Computed values

Formula	Space group	Functional	E_f [eV per atom]
ZrSi₂O₆	C2/m, #12	MACE-MPA-0 (machine-learned potential)	-3.02
CaLaIn4	Imm2	PET-OMat-S (machine-learned potential)	-0.47